First-principles data

crystal & symmetry & system & method & result \\
\hline
BiFr₃ & P6₃/mmc & - & PBEsol & formation energy -0.30 eV per atom \\
HfMgTe₂ & P6₃/mmc & - & mBEEF & formation energy -0.70 eV per atom \\
Ag₄SrZn & P6̄m2 & +2% (0001) biaxial strain & PBEsol & volume 20.9 Å³ per atom \\
AgCs₂F₆Na & Fm3̄m & - & SevenNet-0 (machine-learned potential) & lowest optical phonon at the zone centre (negative if imaginary) 52.65 cm⁻¹ \\